Computed values

compound; space group; case; functional; remark; result
TiNbO4; Cmmm, #65; +2.25% shear strain between [001] and [010]; DFT (LDA); -; density of electronic states g(E) within roughly 0.2 eV on either side of the Fermi level 0.561 states/eV per atom
IrAg; Cmmm, #65; -; DFT-PBEsol; -; "density of electronic states g(E) within roughly 0.2 eV on either side of the Fermi level 1.038 states/eV per atom; average Fermi velocity 3.851 10⁵ m/s"
Mn2Ag3Ni3; P-4m2; -; DFT-PBEsol; doubtful; "density of electronic states g(E) within roughly 0.2 eV on either side of the Fermi level 0.334 states/eV per atom; near-E_F spin polarization 16.20 %"
CoCu; Pm-3m, #221; -; DFT-PBEsol; -; "density of electronic states g(E) within roughly 0.2 eV on either side of the Fermi level 0.848 states/eV per atom; average Fermi velocity 3.171 10⁵ m/s; near-E_F spin polarization -71.95 %; max. atomic spin moment m_s 1.407 μB; total energy with respect to the Cmmm structure 74.30 meV/atom"
BaEuSi4; P-3m1; -; LDA (VWN); -; "density of electronic states g(E) within roughly 0.2 eV on either side of the Fermi level 0.533 states/eV per atom; near-E_F spin polarization 36.82 %; max. atomic spin moment m_s 6.661 μB"
CuGe2SnO5; P3m1, #156; +1.5% biaxial strain in the (0001) plane; r²SCAN+rVV10; -; "density of electronic states g(E) within roughly 0.2 eV on either side of the Fermi level 0.230 states/eV per atom; near-E_F spin polarization -39.75 %; max. atomic spin moment m_s 0.156 μB"
HfRuMoN3; I4mm; at 16 GPa; revPBE; -; density of electronic states g(E) within roughly 0.2 eV on either side of the Fermi level 0.639 states/eV per atom
SrNi2Ge2; I4/mmm; -; revTPSS; -; density of electronic states g(E) within roughly 0.2 eV on either side of the Fermi level 0.638 states/eV per atom
Hf2VTaSi4; Pmmm, #47; -; rev-vdW-DF2; -; density of electronic states g(E) within roughly 0.2 eV on either side of the Fermi level 0.520 states/eV per atom
C15 KBi2; -; -; PBE+D3(BJ); doubtful; density of electronic states g(E) within roughly 0.2 eV on either side of the Fermi level 0.622 states/eV per atom
HfW3C2N2; Pmm2; -; revTPSS; -; density of electronic states g(E) within roughly 0.2 eV on either side of the Fermi level 0.443 states/eV per atom
NaBi2; Fd-3m; -; DFT (LDA); doubtful; density of electronic states g(E) within roughly 0.2 eV on either side of the Fermi level 0.636 states/eV per atom
Ni2LiAg3H4; Amm2, #38; -; DFT-PBE; -; density of electronic states g(E) within roughly 0.2 eV on either side of the Fermi level 0.246 states/eV per atom
IrPdNi2Si4; Pm, #6; +2% biaxial strain in the (010) plane; SCAN; -; density of electronic states g(E) within roughly 0.2 eV on either side of the Fermi level 0.272 states/eV per atom
LaSc; P4/mmm; +1% biaxial strain in the (001) plane; DFT (LDA); -; "density of electronic states g(E) within roughly 0.2 eV on either side of the Fermi level 1.045 states/eV per atom; average Fermi velocity 4.136 10⁵ m/s"
KFe2BiAs; I4mm, #107; +0.75% biaxial strain in the (100) plane; DFT-r2SCAN; -; "density of electronic states g(E) within roughly 0.2 eV on either side of the Fermi level 0.459 states/eV per atom; near-E_F spin polarization -1.98 %; max. atomic spin moment m_s 2.322 μB"